First-principles data

Calculations on CaF2-type cobalt disilicide (biaxially strained by +2% in the (001) plane, cell otherwise fixed) with AM05 yield a resistivity times mean free path, ρλ (in the basal plane) of 9.230 10⁻¹⁶ Ω m², a resistivity times mean free path, ρλ (along c) of 9.736 10⁻¹⁶ Ω m², an energy relative to the unstrained cell of 12.56 meV/atom and a mean in-plane stress, positive in tension of 7.834 GPa. With hybrid DFT (HSE06), we obtain for Ga4ZrLu3La2 (C222) a calculated band gap of 0.00 eV. With DFT (PBEsol), we obtain for Ga2InP2As (I-4m2) (P = 0.5 GPa) a volume of 22.5 Å³ per atom. Calculations on SnPt2TiSr (I-4m2) with hybrid DFT (HSE06) yield an elastic constant C33 of 163.8 GPa, an elastic constant C44 of 22.72 GPa, a Poisson's ratio (Hill average) of 0.393, a longitudinal speed of sound in a polycrystal of 3.810 km/s, a transverse speed of sound in a polycrystal of 1.598 km/s and an elastic Debye temperature of 193.7 K.